Computed values

Compound & Method & Result \\
\hline
cubic Nb3Al2C(100)/cubic In2O3(100) & r²SCAN+rVV10 & smallest cross-interface atomic separation 1.79 angstrom \\
tetragonal ZrAl3(001)/cubic SrTiO3(100) & r²SCAN+rVV10 & smallest cross-interface atomic separation 1.93 angstrom; interface dipole Δ 0.174 eV \\
trigonal SiTe2(01-11)/cubic NaBr(100) & r²SCAN+rVV10 & smallest cross-interface atomic separation 3.29 angstrom; interface dipole Δ 0.327 eV \\
orthorhombic Ni3B(010)/rhombohedral CuAlO2(01-12) & r²SCAN+rVV10 & smallest cross-interface atomic separation 1.90 angstrom; interface dipole Δ 0.279 eV \\
I4/mmm In(110) on F-43m BeSe(110), fit 2 & r²SCAN+rVV10 & smallest cross-interface atomic separation 2.61 angstrom; interface dipole Δ -0.554 eV \\
Fm-3m Au(110) on F-43m BAs(110) & r²SCAN+rVV10 & smallest cross-interface atomic separation 2.17 angstrom; interface dipole Δ -0.00634 eV \\
tetragonal MoB(001)/cubic TaRuSb(100) & r²SCAN+rVV10 & smallest cross-interface atomic separation 2.15 angstrom; interface dipole Δ 0.589 eV \\
cubic Rh2P(100)/cubic CdSe(100) & r²SCAN+rVV10 & smallest cross-interface atomic separation 2.39 angstrom; interface dipole Δ 0.566 eV \\
cubic Ir(111)/triclinic CaGe2O5(010) & r²SCAN+rVV10 & smallest cross-interface atomic separation 2.06 angstrom; interface dipole Δ 0.690 eV \\
orthorhombic Pd7Se4(010)/cubic CaS(100) & r²SCAN+rVV10 & smallest cross-interface atomic separation 2.35 angstrom; interface dipole Δ 1.30 eV \\
hexagonal YGa2(10-11)/orthorhombic SrSnO3(001) & r²SCAN+rVV10 & smallest cross-interface atomic separation 1.90 angstrom; interface dipole Δ -0.337 eV \\
Fm-3m LiF(100) on Fd-3m C(100) & r²SCAN+rVV10 & smallest cross-interface atomic separation 2.42 angstrom \\
rhombohedral Bi3Se4(0001)/trigonal SnS2(0001) & r²SCAN+rVV10 & smallest cross-interface atomic separation 3.46 angstrom; interface dipole Δ -0.783 eV \\
hexagonal Ti(0001)/cubic CdSe(110) & r²SCAN+rVV10 & smallest cross-interface atomic separation 2.49 angstrom; interface dipole Δ 0.350 eV \\
cubic Al(111)/trigonal MgCl2(0001) & r²SCAN+rVV10 & smallest cross-interface atomic separation 3.61 angstrom; interface dipole Δ 0.250 eV \\
hexagonal MnAs(10-10)/cubic SrTiO3(100), lattice match 2 & r²SCAN+rVV10 & smallest cross-interface atomic separation 1.98 angstrom; interface dipole Δ 0.523 eV \\